[DD-RSH-CAM] cubic Sc2O3 (Ia-3), interstitial Ar (remark: the carriers may be the host's own; a lower state may be missing; this method missed its lab check): lowest stable charge = -2 e
[DD-RSH-CAM] HfZrO4 (Cmmm), Cu on Zr's site (remark: a further charge may be stable; this method missed its lab check): lowest stable charge = -3 e
[HSE06] ordered In0.25Al0.75P (P-43m), interstitial Ag atom (Ag_i), alloy with an ordered atomic arrangement (remark: a lower state may be missing; a charge may not be stable; this method missed its lab check): lowest stable charge = -1 e
[DD-RSH-CAM] ordered Sc0.125Al0.875N (Cm), Pb atom occupying an Al lattice site (Pb_Al), chemically ordered alloy, 2a site, 4 N neighbors, mean bond length 1.91 Å (remark: a charge may not be stable; this method missed its lab check): lowest stable charge = -3 e
[DD-RSH-CAM] ordered Mg0.75Cd0.25Te (P-43m), interstitial B atom (B_i), alloy with an ordered atomic arrangement (remark: a lower state may be missing; a charge may not be stable; a further charge may be stable; this method missed its lab check): lowest stable charge = -2 e
[DD-RSH-CAM] B3 aluminium phosphide, Gd atom occupying an Al lattice site (Gd_Al): lowest stable charge = 0.00 e
[HSE06] 3R-MoS2 (R3m), As on Mo's site (remark: this method missed its lab check): lowest stable charge = -1 e
[r2SCAN with HSE06 band edges] ordered ZnSe0.25S0.75 (P-43m), Co atom occupying a Zn lattice site (Co_Zn), alloy with an ordered atomic arrangement (remark: a further charge may be stable; this method missed its lab check): lowest stable charge = -1 e